* SnSTe (F-43m): PW91 calculated VBM–CBM gap 0.00 eV